Task: estimate the r2SCAN on HSE06 geometries result for a N–Ti defect pair (N<sub>i</sub>–Ti<sub>Si</sub>) in 4H-carborundum (space group P6<sub>3</sub>mc) (4H polytype, charge +2, spin 1/2, on the quasi-cubic site of Si, about Cs symmetry, nucleus: C with 1 N at 1.26 Å, 2 Si at 1.90 Å and 1 Ti at 2.79 Å, 1.26 Å from the atom with the most spin) (remark: in a test radical the isotropic part was over 25% off the all-electron value).
Answer: isotropic HFCC for ¹³C -24.9 MHz and dipolar part of the ¹³C hyperfine interaction, (A∥ − A<sub>iso</sub>)/2 14.7 MHz

Q: What does r2SCAN on HSE06 geometries give for a Se substitutional in diamond (carbon) (charge +1, spin 1/2, about Cs symmetry, nucleus: C with 3 C at 1.50 to 1.53 Å and 1 Se at 1.79 Å, 1.79 Å from the atom with the most spin) (remark: in a test radical the isotropic part was over 25% off the all-electron value)?
A: The isotropic HFCC for ¹³C is 76.8 MHz and the dipolar part of the ¹³C hyperfine interaction, (A∥ − A<sub>iso</sub>)/2 is 12.5 MHz.